r2SCAN+U+rVV10 predicts that VAgI₃ [R-3] has a formation energy of -0.55 eV/atom. the study of a defect (r2SCAN, against HSE06's band edges) gives Cr substituting for Ag in tetragonal silver indium sulfide a defect's formation energy in mid-gap, under the growth that favours it of 1.09 eV.